An O atom (in a molecule with no bond to the surface; bonded to H and C; donating an H bond to O) of intact adsorbed hexafluoroacetylacetone (enol) on am-SiO2 with a surface OH concentration of 4.1 per nm² (surface coverage 0.69 nm⁻²) was studied in HSE06 ΔSCF on r²SCAN+rVV10 geometries (remark: its lab check passed, but had no case like this; one small patch, and a learned potential made the glass; the surface is metastable, as it has a lower form), where its O 1s core-level binding energy (CLBE, from the surface's pre-adsorption vacuum level, aligned to one measured peak) equals 539.96 eV and its O 1s CLS relative to the substrate component equals 1.79 eV.